Calculated properties

1. ordered Cd0.5Hg0.5Te(11-20) surface in No. 156, slab thickness = 9.2 Å: DFT (LDA) ionization energy 5.4 eV
2. TiNbAlC in No. 187, mercury dopant on an aluminum site (Hg_Al) (next to 6 Al and 6 Ti), 1 in every 8 substituted: DFT-PBEsol lattice constant a 3.057 Å, lattice constant c 13.85 Å, mean distance from the doped site to its 12 nearest neighbours 2.978 Å, change in volume per atom 0.755 %
3. ordered Ta0.5Nb0.5P(0 1 0) surface in No. 7, slab thickness = 14.1 Å: DFT-r2SCAN mean distance to the nearest neighbour 2.491 Å, distance between the film's outermost nuclei 13.10 Å, shortest distance between two atoms 2.381 Å
4. trigonal Te(0001) surface in No. 152, slab thickness = 7.9 Å: PET-OMat-S (machine-learned potential) surface energy 0.4 J/m2
5. delta-MoN in P63mc, O substituting for N (site 2 of 2), 1 in 16: DFT-PBE density of states within about 0.4 eV of the Fermi level 0.389 states/eV per atom
6. IrNiSi2(0 1 0) surface in No. 26, slab thickness = 11.9 Å: DFT (LDA) density of states within about 0.2 eV of the Fermi level 0.343 states/eV per atom
7. Co2Cu in No. 139, neutral antisite copper on the cobalt sublattice (Cu_Co), cell size N_atoms = 27: DFT-r2SCAN density of states within about 0.4 eV of the Fermi level 0.744 states/eV per atom, spin polarisation near the Fermi level -61.26 %, net spin moment of the cell 30.41 μB, largest spin moment on one atom 1.908 μB
8. NiBr2 in R-3m, sheet, 2 layers: HSE03 electron affinity 4.2 eV